{"compound": "InHg2CsSe4", "space_group": "No. 23", "method": "r2SCAN", "m_e* [mₑ]": 0.30}